First-principles data

* cubic SrTiO₃ (space group Pm3̄m), Znᵢ, with the pure elements as reservoirs: r²SCAN with HSE06 band edges (remark: a lower state may be missing; not checked against measurements) energy of defect formation with the Fermi level at the gap centre 1.92 eV, preferred defect charge q with the electron chemical potential at mid-gap 2 e
* HfO₂ (space group P4₂/nmc), B_Hf, with the pure elements as reservoirs: HSE (remark: a hybrid suits this metal reservoir poorly; not checked against measurements) energy of defect formation with the Fermi level at the gap centre 5.39 eV, preferred defect charge q with the electron chemical potential at mid-gap -1 e, E_form at the VBM (q = -1) 8.54 eV
* hexagonal MoSi₂, Cᵢ, with the pure elements as reservoirs: rev-vdW-DF2 with HSE06 band edges (remark: an unsure finite-size correction; a lower state may be missing; not checked against measurements) energy of defect formation with the Fermi level at the gap centre 4.37 eV, preferred defect charge q with the electron chemical potential at mid-gap -2 e
* polar orthorhombic ZrO₂, Auᵢ, with the pure elements as reservoirs: r²SCAN with HSE06 band edges (remark: a lower state may be missing; not checked against measurements) energy of defect formation with the Fermi level at the gap centre 6.74 eV, preferred defect charge q with the electron chemical potential at mid-gap 1 e
* In3AlAs4 (space group P-43m), interstitial Si, an ordered alloy, with the pure elements as reservoirs: rev-vdW-DF2 with HSE06 band edges (remark: a lower state may be missing; not checked against measurements) energy of defect formation with the Fermi level at the gap centre 2.39 eV, preferred defect charge q with the electron chemical potential at mid-gap 2 e
* alpha-BeO, Clᵢ, with the pure elements as reservoirs: HSE (remark: a lower state may be missing; the guest may have taken a host atom's site; not checked against measurements) energy of defect formation with the Fermi level at the gap centre 9.70 eV, preferred defect charge q with the electron chemical potential at mid-gap 1 e, E_form at the VBM (q = +1) 4.92 eV, E_form at the VBM (q = -1) 14.52 eV
* InAl₇N₈ (space group Cm), Ti_In, an ordered alloy, with the pure elements as reservoirs: r²SCAN with HSE06 band edges (remark: not checked against measurements) energy of defect formation with the Fermi level at the gap centre -3.82 eV, preferred defect charge q with the electron chemical potential at mid-gap 1 e
* zircon (ZrSiO₄), Al_Si, with the pure elements as reservoirs: r²SCAN with HSE06 band edges (remark: not checked against measurements) energy of defect formation with the Fermi level at the gap centre 0.64 eV, preferred defect charge q with the electron chemical potential at mid-gap -1 e
* ZnInGaO₄ (space group R3m), Re_Ga, with the pure elements as reservoirs: rev-vdW-DF2 with HSE06 band edges (remark: not checked against measurements) energy of defect formation with the Fermi level at the gap centre 2.25 eV, preferred defect charge q with the electron chemical potential at mid-gap 2 e
* C (space group Fd3̄m), Clᵢ, with the pure elements as reservoirs: r²SCAN with HSE06 band edges (remark: a lower state may be missing; not checked against measurements) energy of defect formation with the Fermi level at the gap centre 21.84 eV, preferred defect charge q with the electron chemical potential at mid-gap 0.00 e
* α-Ga2O3 (space group R-3c), P on Ga's site, with the pure elements as reservoirs: r²SCAN with HSE06 band edges (remark: not checked against measurements) energy of defect formation with the Fermi level at the gap centre -0.06 eV, preferred defect charge q with the electron chemical potential at mid-gap 2 e
* β-Si3N4 (space group P63/m), Er on Si's site, with the pure elements as reservoirs: r²SCAN with HSE06 band edges (remark: not converged with the cell's size; the guest's 4f shell is frozen; not checked against measurements) energy of defect formation with the Fermi level at the gap centre 1.54 eV, preferred defect charge q with the electron chemical potential at mid-gap -1 e
* hexagonal La₂O₃ (space group P3̄m1), Er_La, with the pure elements as reservoirs: r²SCAN with HSE06 band edges (remark: the guest's 4f shell is frozen; not checked against measurements) energy of defect formation with the Fermi level at the gap centre 0.03 eV, preferred defect charge q with the electron chemical potential at mid-gap 0.00 e
* 2H-WS2 (space group P63/mmc), interstitial Na, with the pure elements as reservoirs: rev-vdW-DF2 with HSE06 band edges (remark: a lower state may be missing; not checked against measurements) energy of defect formation with the Fermi level at the gap centre 0.05 eV, preferred defect charge q with the electron chemical potential at mid-gap 1 e
* hexagonal BN, Pb_B, with the pure elements as reservoirs: r²SCAN+rVV10 with HSE06 band edges (remark: not converged with the cell's size; not checked against measurements) energy of defect formation with the Fermi level at the gap centre 8.28 eV, preferred defect charge q with the electron chemical potential at mid-gap -1 e
* AlAs, Sb_As, with the pure elements as reservoirs: rev-vdW-DF2 with HSE06 band edges (remark: not checked against measurements) energy of defect formation with the Fermi level at the gap centre 1.03 eV, preferred defect charge q with the electron chemical potential at mid-gap 0.00 e
* Si₂CN₄ (space group Aea2), S_N, on the 8b site with 1 C neighbours at a mean 1.21 Å, with the pure elements as reservoirs: rev-vdW-DF2 with HSE06 band edges (remark: not converged with the cell's size; not checked against measurements) energy of defect formation with the Fermi level at the gap centre 2.41 eV, preferred defect charge q with the electron chemical potential at mid-gap 0.00 e
* CuAu-ordered GaAlAs2 (space group P-4m2), Cl on As's site, an ordered alloy, with the pure elements as reservoirs: r²SCAN with HSE06 band edges (remark: not checked against measurements) energy of defect formation with the Fermi level at the gap centre 0.83 eV, preferred defect charge q with the electron chemical potential at mid-gap 2 e
* anatase TiO2 (space group I41/amd), interstitial Ar, with the pure elements as reservoirs: HSE (remark: a lower state may be missing; the guest may have taken a host atom's site; not checked against measurements) energy of defect formation with the Fermi level at the gap centre 5.37 eV, preferred defect charge q with the electron chemical potential at mid-gap 2 e, E_form at the VBM (q = +2) 1.68 eV
* Pb2ZrTiO6 (space group R3m), Si on Pb's site, on the 3a site with 9 O neighbours at a mean 2.77 Å, with the pure elements as reservoirs: rev-vdW-DF2 with HSE06 band edges (remark: not checked against measurements) energy of defect formation with the Fermi level at the gap centre -1.56 eV, preferred defect charge q with the electron chemical potential at mid-gap 2 e
* 2H-MoS2 (space group P63/mmc), Ag on Mo's site, with the pure elements as reservoirs: rev-vdW-DF2 with HSE06 band edges (remark: not checked against measurements) energy of defect formation with the Fermi level at the gap centre 6.54 eV, preferred defect charge q with the electron chemical potential at mid-gap -1 e
* 1T-HfS2 (space group P-3m1), As on Hf's site, with the pure elements as reservoirs: rev-vdW-DF2 with HSE06 band edges (remark: not checked against measurements) energy of defect formation with the Fermi level at the gap centre 4.62 eV, preferred defect charge q with the electron chemical potential at mid-gap -1 e
* 3C-SiC (space group F-43m), Ge on Si's site, with the pure elements as reservoirs: HSE (remark: not checked against measurements) energy of defect formation with the Fermi level at the gap centre 1.36 eV, preferred defect charge q with the electron chemical potential at mid-gap 0.00 e, E_form at the VBM (q = 0) 1.36 eV
* cubic Sc2O3 (space group Ia-3), interstitial Cl, with the pure elements as reservoirs: r²SCAN with HSE06 band edges (remark: a lower state may be missing; not checked against measurements) energy of defect formation with the Fermi level at the gap centre 3.14 eV, preferred defect charge q with the electron chemical potential at mid-gap -1 e